| Compound | Space group | Case | Functional | Remark | Result |
|---|---|---|---|---|---|
| KNO$_{3}$ (11$\bar{2}$0) surface | R3m, No. 160 | thickness t = 5.5 Å | PBE0@PBE | - | computed direct gap E$_{g}$,dir 6.344 eV |
| InGaSe2 | P63mc | sheet, 4 layers | HSE06@PBE | doubtful | ionization potential 5.36 eV |
| CrTaO4 | Pmn21 | (100) surface, 4.5 Å film | PBEsol | - | largest single-site spin moment (m$_{max}$) 2.309 μB |
| ordered Si$_{0.5}$Ge$_{0.25}$Sn$_{0.25}$ | P3m1, No. 156 | - | SevenNet-l3i5 (machine-learned potential) | - | formation enthalpy 0.16 eV atom⁻¹ |